* γ-phosphorus(V) nitride (Imm2): revTPSS (remark: doubtful) direction-averaged hole mass m_h (harmonic mean) 1.010 mₑ
* Ce3ZrO8 (C2/m), (100) in-plane biaxial strain of +1.5%, no out-of-plane cell relaxation: DFT-PBEsol (remark: doubtful) direction-averaged hole mass m_h (harmonic mean) 1.784 mₑ
* Al2InGaO6 (R3), +1.6% uniaxial strain along [11-20], other dimensions held: DFT-PBEsol (remark: doubtful) direction-averaged hole mass m_h (harmonic mean) 1.676 mₑ
* In4GaP5 (Imm2): DFT-PBEsol direction-averaged hole mass m_h (harmonic mean) 0.134 mₑ
* SnHfSi2O8 (Imm2), on the lattice of SnGeSi2O8: DFT-PBEsol direction-averaged hole mass m_h (harmonic mean) 1.486 mₑ
* Zr2SSe3 (C2): DFT-PBE (remark: doubtful) direction-averaged hole mass m_h (harmonic mean) 2.151 mₑ
* kalsilite KAlSiO4 (P31c): GLLB-SC (remark: doubtful) direction-averaged hole mass m_h (harmonic mean) 2.694 mₑ
* HfSn3O8 (C2/m), (001) in-plane biaxial strain of +2.4%, no out-of-plane cell relaxation: DFT-PBE direction-averaged hole mass m_h (harmonic mean) 1.730 mₑ
* MgZnO2 (R-3m), +2.4% uniaxial deformation along [0001], cell otherwise fixed: DFT (LDA) direction-averaged hole mass m_h (harmonic mean) 1.074 mₑ
* VReS4, freestanding sheet, ε_biax = -1% in plane: DFT-r2SCAN direction-averaged hole mass m_h (harmonic mean) 2.435 mₑ, ΔE vs. the undeformed cell 3.321 meV atom⁻¹, average in-plane stress (tensile positive) -1.813 N/m
* zirconium titanate (ZrTiO4) (Cmmm), ε_[010] = +0.75%, uniaxial: DFT-PBEsol direction-averaged hole mass m_h (harmonic mean) 2.063 mₑ, ΔE vs. the undeformed cell 0.706 meV atom⁻¹, longitudinal stress in uniaxial tension (+) or compression (−) 3.000 GPa
* Cd4Mn2S3Se3 (P3m1), in the unit cell of Cd4Zn2S3Se3: PBEsol+U direction-averaged hole mass m_h (harmonic mean) 0.328 mₑ, maximum atom-resolved spin moment 4.559 μB